{"compound": "Y3Sc2Mg", "space_group": "P4/mmm", "method": "r2SCAN", "real part of the dielectric constant at a wavelength of 633 nm": 0.93, "imaginary relative permittivity (2nk) at 633 nm": 13}
{"compound": "CaScNi2Al4", "space_group": "No. 38", "method": "r2SCAN", "real part of the dielectric constant at a wavelength of 633 nm": 0.13, "imaginary relative permittivity (2nk) at 633 nm": 19}
{"compound": "LaRhGa", "space_group": "No. 129", "method": "r2SCAN", "real part of the dielectric constant at a wavelength of 633 nm": 0.17, "imaginary relative permittivity (2nk) at 633 nm": 21}
{"compound": "YRh2Sb", "space_group": "P21/m", "method": "r2SCAN", "real part of the dielectric constant at a wavelength of 633 nm": 3.4, "imaginary relative permittivity (2nk) at 633 nm": 16}
{"compound": "CaCu3P2", "space_group": "No. 12", "method": "r2SCAN", "real part of the dielectric constant at a wavelength of 633 nm": 9.3, "imaginary relative permittivity (2nk) at 633 nm": 13}
{"compound": "La4SbAsSe2", "space_group": "No. 10", "method": "r2SCAN+rVV10", "real part of the dielectric constant at a wavelength of 633 nm": 7.5, "imaginary relative permittivity (2nk) at 633 nm": 3.0}
{"compound": "Rh3Si4", "space_group": "Pnma", "method": "r2SCAN", "real part of the dielectric constant at a wavelength of 633 nm": 14, "imaginary relative permittivity (2nk) at 633 nm": 18}
{"compound": "AgGaSn", "space_group": "No. 44", "method": "r2SCAN", "real part of the dielectric constant at a wavelength of 633 nm": -14, "imaginary relative permittivity (2nk) at 633 nm": 27}
{"compound": "YCoGa5", "space_group": "No. 123", "method": "r2SCAN", "real part of the dielectric constant at a wavelength of 633 nm": 8.9, "imaginary relative permittivity (2nk) at 633 nm": 24}
{"compound": "MgAuP", "space_group": "No. 156", "method": "r2SCAN", "real part of the dielectric constant at a wavelength of 633 nm": 6.4, "imaginary relative permittivity (2nk) at 633 nm": 4.5}
{"compound": "V3MoMn4", "space_group": "No. 47", "method": "r2SCAN", "real part of the dielectric constant at a wavelength of 633 nm": 7.7, "imaginary relative permittivity (2nk) at 633 nm": 18}
{"compound": "Sc5GaAl4", "space_group": "No. 123", "method": "r2SCAN", "real part of the dielectric constant at a wavelength of 633 nm": -1.1, "imaginary relative permittivity (2nk) at 633 nm": 31}